First-principles data

Cd2AgCu3Si2Te8 (C2) by HSEsol (remark: doubtful: it includes the strain energy of another functional's geometry) → energy of mixing from Cu2CdSiTe4 and Ag2CdSiTe4 in the I-42m structure 3.402 meV/atom
scheelite YLiF4, (001) face, 10.7 Å thin film by PBEsol → surface energy 0.71 J/m2
Mo3Ta2S5Se5 (Cm) by HISS → calculated band gap 0.00 eV
Ir3Y2LaMg3 (Amm2), (010) face, 12.5 Å thin film by PBEsol → work function 3.09 eV
PtCo2W (I-4m2), neutral cobalt monovacancy (site 2 of 2), calculated in a cell of 36 atoms by PBEsol+DMFT → largest lasting moment of a d shell in the paramagnet 0.587 μB, largest instantaneous moment of a d shell 1.537 μB
MgV2O2F8 (C2/m), sheet, 1 layer by r2SCAN+D3(BJ) → cleavage energy 0.17 J/m2
1T-TiSe2 (P-3m1), cobalt-for-titanium substitution, substitution level 1/9 by HSE06 → density of states within about 0.4 eV of the Fermi level 0.136 states/eV per atom
AlGaNi2Co2Ti2 (P-4m2) by r2SCAN → lattice constant a 4.134 Å, lattice constant c 5.859 Å
RuY7I12 (R-3), zirconium-for-yttrium substitution (6-fold site), substitution level 1/14 by PBEsol (remark: doubtful) → substitution energy 1.81 eV
K2NiF4-type K2CoF4 (I4/mmm), (001) surface, 13.0 Å film by r2SCAN → density of states within about 0.2 eV of the Fermi level 0.573 states/eV per atom, spin polarisation near the Fermi level -100 %, largest spin moment on one atom 2.745 μB
GaY4TeSe2 (P2/m), neutral selenium monovacancy (site 2 of 2), calculated in a cell of 32 atoms by PBEsol → density of states within about 0.4 eV of the Fermi level 0.447 states/eV per atom
Fe4ScSi2 (P42/mnm), (001) face, 5.6 Å thin film by HISS → calculated band gap 0.00 eV